Simulation summary

r²SCAN+rVV10 gives Rb3BAs2 (space group C2/c, no. 15) (remark: without LO-TO splitting) a highest zone-center phonon frequency of 998 cm⁻¹.